Within ωB97X-D3(BJ), the protolysis transition state (MoF6 + CH3CH(CH3)OH → Mo(CH3CH(CH3)O)F5 + HF, gas phase) (on the singlet potential energy surface) is found to have a magnitude of the imaginary frequency of 455 cm-1 and a total Hirshfeld charge on the first reactant's atoms of -0.10 e.

the Co(CH2CHCH2)(CO)3 + AlH3 → CoH(CO)3 + AlH2(CH2CHCH2) ligand-exchange transition state in the gas phase (on the singlet potential energy surface) was studied in ωB97X-D3(BJ), where its magnitude of the imaginary frequency equals 326 cm-1, its Co-Al distance (additional bond between the two reactants) equals 2.55 Å, its Co-Al Mayer bond order (additional bond between the two reactants) equals 0.29 and its total Hirshfeld charge on the first reactant's atoms equals 0.25 e.

the WBr5 + Si2H6 → WHBr4 + SiH3SiH2Br ligand-exchange transition state in the gas phase (reaction path with spin multiplicity 2) was studied in ωB97X-D3(BJ), where its magnitude of the imaginary frequency equals 122 cm-1, its W-Si distance (additional bond between the two reactants) equals 3.18 Å, its W-Si Mayer bond order (additional bond between the two reactants) equals 0.17, its total Hirshfeld charge on the first reactant's atoms equals 0.00 e and its net spin population on the first reactant's atoms equals 1.00.

Within ωB97X-D3(BJ), the transition state of the gas-phase reaction Ru(tmm)(CO)2 + SiH3NHSiH3 → RuH(N(SiH3)2)(tmm)(CO)2 (singlet path; second reactant: a molecular model of an imide bridge; surface modeled: silicon nitride; tmm: trimethylenemethane) is found to have a magnitude of the imaginary frequency of 679 cm-1, a C-H distance (additional bond between the two reactants) of 1.86 Å, a C-H Mayer bond order (additional bond between the two reactants) of 0.16 and a total Hirshfeld charge on the first reactant's atoms of 0.33 e.

Within ωB97X-D3(BJ), the transition state of the gas-phase protolysis MoOCl4 + HN(CH3)2 → MoO(N(CH3)2)Cl3 + HCl (on the singlet potential energy surface) is found to have a magnitude of the imaginary frequency of 912 cm-1 and a total Hirshfeld charge on the first reactant's atoms of -0.11 e.

the transition state of the gas-phase abstraction Ir(MeCp)(cod) + OH → Ir(cyclo[C(CH2)CHCHCHCH])(cod) + H2O (doublet path; cod: 1,5-cyclooctadiene) was studied in ωB97X-D3(BJ), where its magnitude of the imaginary frequency equals 976 cm-1, its total Hirshfeld charge on the first reactant's atoms equals 0.14 e and its net spin population on the first reactant's atoms equals 0.37.

Within ωB97X-D3(BJ), the transition state of the gas-phase abstraction Ru(C2H5)Cp(CO)2 + NH2 → Ru(CH3CH)Cp(CO)2 + NH3 (reaction path with spin multiplicity 2) is found to have a magnitude of the imaginary frequency of 1435 cm-1, a total Hirshfeld charge on the first reactant's atoms of 0.09 e and a net spin population on the first reactant's atoms of 0.45.

Within ωB97X-D3(BJ), the protolysis transition state (TiF4 + CH3CH(CH3)OH → Ti(CH3CH(CH3)O)F3 + HF, gas phase) (on the singlet potential energy surface) is found to have a magnitude of the imaginary frequency of 600 cm-1 and a total Hirshfeld charge on the first reactant's atoms of -0.15 e.

the transition state of the gas-phase oxidative addition Ru(PhEt) + CH3OH → RuH(CH3O)(PhEt) (triplet path; PhEt: ethylbenzene) was studied in ωB97X-D3(BJ), where its magnitude of the imaginary frequency equals 1279 cm-1, its total Hirshfeld charge on the first reactant's atoms equals 0.16 e and its net spin population on the first reactant's atoms equals 1.65.

the Al(CH3)2Cl + SiHCl3 → Al(SiCl3)(CH3)2 + HCl silylation transition state in the gas phase (on the singlet potential energy surface) was studied in ωB97X-D3(BJ), where its magnitude of the imaginary frequency equals 477 cm-1 and its total Hirshfeld charge on the first reactant's atoms equals 0.06 e.

the transition state for WF6 + Si(OOH)(OSiH3)3 → W(OOSi(OSiH3)3)F5 + HF in the gas phase (singlet path; second reactant: a molecular model of a hydroperoxide; surface modeled: silica) was studied in ωB97X-D3(BJ), where its magnitude of the imaginary frequency equals 274 cm-1 and its total Hirshfeld charge on the first reactant's atoms equals 0.00 e.

the transition state of the gas-phase reaction HfCp2Cl2 + B(OH)(OSiH3)2 → Hf(OB(OSiH3)2)Cp2Cl + HCl (singlet path; second reactant: a molecular model of boron's hydroxyl; surface modeled: silica) was studied in ωB97X-D3(BJ), where its magnitude of the imaginary frequency equals 174 cm-1 and its total Hirshfeld charge on the first reactant's atoms equals 0.07 e.

the transition state of the gas-phase abstraction Cu(iPr-amd) + OH → Cu(CH3CH(CH3)NC(CH2)NCH(CH3)CH3) + H2O (doublet path; iPr-amd: N,N'-diisopropylacetamidinate) was studied in ωB97X-D3(BJ), where its magnitude of the imaginary frequency equals 1058 cm-1, its Cu-O distance (additional bond between the two reactants) equals 2.03 Å, its Cu-O Mayer bond order (additional bond between the two reactants) equals 0.43, its total Hirshfeld charge on the first reactant's atoms equals 0.21 e and its net spin population on the first reactant's atoms equals 1.00.

Within ωB97X-D3(BJ), the transition state of the gas-phase silylation Ti(N(CH3)2)4 + Si2H6 → Ti(N(CH3)2)3(SiH3) + SiH3N(CH3)2 (on the singlet potential energy surface) is found to have a magnitude of the imaginary frequency of 215 cm-1, a Ti-Si distance (additional bond between the two reactants) of 2.74 Å, a Ti-Si Mayer bond order (additional bond between the two reactants) of 0.27, a Ti-H distance (additional bond between the two reactants) of 2.38 Å, a Ti-H Mayer bond order (additional bond between the two reactants) of 0.12 and a total Hirshfeld charge on the first reactant's atoms of 0.15 e.

the transition state of the gas-phase reaction RuO4 + cyclo[NHSiH2NHSiH2] → RuO3(cyclo[NSiH2NHSiH2])(OH) (singlet path; second reactant: a molecular model of a silazane ring of two Si; surface modeled: silicon nitride) was studied in ωB97X-D3(BJ) (remark: spin-contaminated), where its magnitude of the imaginary frequency equals 1458 cm-1, its total Hirshfeld charge on the first reactant's atoms equals 0.01 e and its magnitude of the net spin population on the first reactant's atoms equals 0.14.

the gas-phase transition structure for the formation of Si(OH)(OSiH3)2(OSiCl2(CH2CH2CH3)) and HCl from SiCl3(CH2CH2CH3) and Si(OH)2(OSiH3)2 (singlet path; second reactant: a molecular model of a geminal silanol; surface modeled: silica) was studied in ωB97X-D3(BJ), where its magnitude of the imaginary frequency equals 197 cm-1 and its total Hirshfeld charge on the first reactant's atoms equals -0.12 e.

the transition state of the gas-phase abstraction Ir(EtCp)(chd) + H → Ir(cyclo[C(CHCH3)CHCHCHCH])(chd) + H2 (doublet path; chd: 1,3-cyclohexadiene) was studied in ωB97X-D3(BJ), where its magnitude of the imaginary frequency equals 1381 cm-1, its total Hirshfeld charge on the first reactant's atoms equals 0.03 e and its net spin population on the first reactant's atoms equals 0.54.

Within ωB97X-D3(BJ), the transition state for gas-phase oxidative addition of CH3OH to PtCl2(CO) to give PtH(CH3O)Cl2(CO) (on the singlet potential energy surface) is found to have a magnitude of the imaginary frequency of 723 cm-1, a C-O distance (additional bond between the two reactants) of 3.85 Å, a C-O Mayer bond order (additional bond between the two reactants) of 0.14, a Cl-H distance (additional bond between the two reactants) of 1.80 Å, a Cl-H Mayer bond order (additional bond between the two reactants) of 0.31 and a total Hirshfeld charge on the first reactant's atoms of 0.18 e.

Within ωB97X-D3(BJ), the WCl6 + Al(CH3)3 → W(CH3)Cl5 + Al(CH3)2Cl ligand-exchange transition state in the gas phase (on the singlet potential energy surface) is found to have a magnitude of the imaginary frequency of 120 cm-1 and a total Hirshfeld charge on the first reactant's atoms of 0.19 e.

Within ωB97X-D3(BJ), the transition state for HfCl4 + Si(OH)2(OSiH3)2 → Hf(OSi(OH)(OSiH3)2)Cl3 + HCl in the gas phase (singlet path; second reactant: a molecular model of a geminal silanol; surface modeled: silica) (remark: another of the model's groups binds in the highest saddle, which may lie too low) is found to have a magnitude of the imaginary frequency of 471 cm-1, a Hf-O distance (additional bond between the two reactants) of 2.32 Å, a Hf-O Mayer bond order (additional bond between the two reactants) of 0.31 and a total Hirshfeld charge on the first reactant's atoms of -0.03 e.

the transition state for gas-phase oxidative addition of CH3CH2I to Ru(CO)3 to give Ru(C2H5)I(CO)3 (on the singlet potential energy surface) was studied in ωB97X-D3(BJ), where its magnitude of the imaginary frequency equals 101 cm-1, its Ru-H distance (additional bond between the two reactants) equals 1.78 Å, its Ru-H Mayer bond order (additional bond between the two reactants) equals 0.35 and its total Hirshfeld charge on the first reactant's atoms equals -0.02 e.

Within ωB97X-D3(BJ), the transition state of the gas-phase oxygen transfer PtCl2(CO) + N2O → PtOCl2(CO) + N2 (triplet channel, reaction step 2 of 2) is found to have a magnitude of the imaginary frequency of 272 cm-1, a total Hirshfeld charge on the first reactant's atoms of 0.32 e and a net spin population on the first reactant's atoms of 1.04.

the transition state of the gas-phase silylation Ir(Me-amd)(CO)2 + SiH4 → Ir(SiH3)(CO)2 + HMe-amd (singlet path, step 1 of 2; HMe-amd: N,N'-dimethylacetamidine, Me-amd: N,N'-dimethylacetamidinate) was studied in ωB97X-D3(BJ), where its magnitude of the imaginary frequency equals 195 cm-1, its Ir-H distance (additional bond between the two reactants) equals 1.95 Å, its Ir-H Mayer bond order (additional bond between the two reactants) equals 0.17 and its total Hirshfeld charge on the first reactant's atoms equals 0.05 e.

Within ωB97X-D3(BJ), the transition state of the gas-phase protolysis WH2Cp2 + CH3OH → WH2(CH3O)Cp + CpH (on the singlet potential energy surface) is found to have a magnitude of the imaginary frequency of 1313 cm-1 and a total Hirshfeld charge on the first reactant's atoms of 0.03 e.